DFT results

formula & case & theory & remark & result \\
\hline
a-SiO$_{2}$ surface at a coverage of 4.1 F nm⁻² & etch step (*O)3SiF + FNO(g) → (*O)2SiF2 + *ONO (FNO breaking the Si-O back bond), fourfold-coordinated Si, initially 1.56 Å from F and 1.61/1.62/1.64 Å from its O neighbors, 1.64 Å bond dissociates, 1.45 nm² simulation cell & rev-vdW-DF2//r²SCAN+rVV10 & not checked against measurements; one patch of a glass that a learned potential made; one site of one small amorphous model; the surface is metastable, as it has a lower form & adsorption energy of the pre-reaction complex (negative if exothermic) -0.31 eV; ΔE$_{rxn}$ from isolated reactants to product -1.25 eV \\
otherwise H-passivated 3C-SiC(001)-2×1 & reaction SiCl2(g) → SiCl2* (addition to dangling bonds; one Si atom bonds to the bare site) at a bare Si atom, H bonded to a neighbouring Si, A = 1.52 nm² per cell & r²SCAN+rVV10 & not checked against measurements & precursor-state adsorption energy before reaction (negative = bound) -0.44 eV; energy of reaction, from isolated reactants to product -1.80 eV \\
(0001)-oriented beta-Si$_{3}$N$_{4}$ with surface concentrations of 6.0 NH$_{2}$/nm2 and 6.0 NH/nm2 & reaction N-ZrCl(NH2)2* + NH3 → N-Zr(NH2)3* + HCl (co-reactant's ligand exchange; following N-H* + ZrCl4 → N-ZrCl3* + HCl and then N-ZrCl3* + NH3 → N-ZrCl2(NH2)* + HCl and then N-ZrCl2(NH2)* + NH3 → N-ZrCl(NH2)2* + HCl; the grafted Zr is bonded to one N and three NH2 of the surface), 1.50 nm² surface cell & r²SCAN+rVV10 & not checked against measurements & energy of adsorption of the unreacted species (exothermic taken as negative) -0.49 eV; ΔE$_{rxn}$ (separated reactants → separated products) 1.71 eV; ΔE from infinitely separated reactants to infinitely separated products for the best of the sites tested 1.63 eV; energy of reaction with all products still adsorbed, relative to the isolated reactants -0.20 eV; desorption energy E$_{des}$ of the gaseous product 1.91 eV \\
H-covered GaN(0001) surface with (2×2) periodicity and N adatoms & reaction Ga(CH3)3(g) + H* → Ga(CH3)2* + CH4(g) (exchange with a surface group; the molecule's C atom bonds to the surface group's H atom, and the rest of the molecule stays on the surface) at a surface N adatom, surface cell area 1.05 nm² & rev-vdW-DF2//r²SCAN+rVV10 & not checked against measurements & precursor-state adsorption energy before reaction (negative = bound) -0.36 eV \\
clean Si(111) (2×2) surface with adatoms and rest atoms & etch step CHF3(g) → CF2 (on 2 Si) + F (on 1 Si) + H (on 1 Si), with the surface's Si-Si parted (CHF3 breaking its C-F bond), surface unit cell of 1.54 nm² & RPBE//r²SCAN+rVV10 & not checked against measurements & adsorption energy of the unreacted molecule (negative = exothermic) 0.07 eV; reaction energy referenced to the separated reactants -2.17 eV \\
monolayer h-BN & reaction ZnEt2 → ZnEt* + Et* (dissociative adsorption), 1.35 nm² cell & HSE06-D3(BJ)//r²SCAN+rVV10 & not checked against measurements & energy of adsorption of the unreacted species (exothermic taken as negative) -0.52 eV; reaction energy ΔE$_{r}$ with respect to the isolated reactants 0.86 eV \\
fluorinated anatase TiO$_{2}$(101) with 5.2 terminal and 5.2 bridging F per nm² & etch step *TiF2 + HF(g) → *TiF2-F + H (on 1 O) (HF splitting its H-F bond), 1.16 nm² supercell & r²SCAN+rVV10 & not checked against measurements & adsorption energy of the pre-reaction complex (negative if exothermic) -0.26 eV; ΔE$_{rxn}$ from isolated reactants to product 0.40 eV \\
non-crystalline InGaZnO$_{4}$ bearing 6.9 surface OH groups per nm² & reaction O-H* + SiH2I2 → O-SiH2I* + HI (first ligand exchange), 1.16 nm² surface cell & RPBE//r²SCAN+rVV10 & not checked against measurements; one patch of a glass that a learned potential made & energy of adsorption of the unreacted species (exothermic taken as negative) 0.19 eV; ΔE$_{rxn}$ (separated reactants → separated products) -0.37 eV; energy of reaction with all products still adsorbed, relative to the isolated reactants 0.00 eV; desorption energy E$_{des}$ of the gaseous product -0.37 eV \\
clean GaP(110) surface & reaction Bi(CH3)3(g) → Bi(CH3)2* + CH3* (dissociative adsorption; Bi(CH3)2 goes to the P atom and CH3 to the Ga atom) at two bonded surface atoms (bare Ga and bare P), 1.25 nm² surface cell & r²SCAN+rVV10 & not checked against measurements & energy of adsorption of the unreacted species (exothermic taken as negative) -0.97 eV; reaction energy ΔE$_{r}$ with respect to the isolated reactants -1.64 eV \\
β-ZrF$_{4}$(100) decorated with a single ZrF$_{4}$ unit & ligand transfer F* + HBr → Br* + HF, which hands Br to the added Zr atom (originally bonded to 6 F), surface unit cell of 1.54 nm² & ωB97M-V//r²SCAN+rVV10 & not checked against measurements & adsorption energy of the unreacted molecule (negative = exothermic) -0.41 eV; ΔE$_{rxn}$ (separated reactants → separated products) 0.30 eV; energy of the adsorbed products relative to the separated reactants, before desorption -0.26 eV; desorption energy (E$_{des}$) of the gas-phase product 0.56 eV \\
hydroxylated α-Al$_{2}$O$_{3}$(0001), with 15.3 bridging OH per nm² & reaction O-Al(NMe2)2* + H2O → O-Al(NMe2)(OH)* + HNMe2 (co-reactant's ligand exchange; following O-H* + Al(NMe2)3 → O-Al(NMe2)2* + HNMe2; the grafted Al is bonded to one O and one OH of the surface), 1.37 nm² surface cell & HSE06-D3(BJ)//r²SCAN+rVV10 & not checked against measurements & energy of adsorption of the unreacted species (exothermic taken as negative) -0.64 eV; ΔE$_{rxn}$ (separated reactants → separated products) -0.53 eV; ΔE from infinitely separated reactants to infinitely separated products for the best of the sites tested -0.54 eV; energy of reaction with all products still adsorbed, relative to the isolated reactants -1.25 eV; desorption energy E$_{des}$ of the gaseous product 0.72 eV \\
Ge(110):H (1 H per top Ge) & etch step (*Ge)(*GeH)2Ge(OCH3) + H2O(g) → (*Ge)(*GeH)Ge(OCH3)(OH) + *GeH2 (H2O breaking the Ge-Ge chain bond), 1.36 nm² supercell & HSE06-D3(BJ)//r²SCAN+rVV10 with a ωB97M-V cluster correction & not checked against measurements & adsorption energy of the pre-reaction complex (negative if exothermic) -0.25 eV; ΔE$_{rxn}$ from isolated reactants to product 0.89 eV \\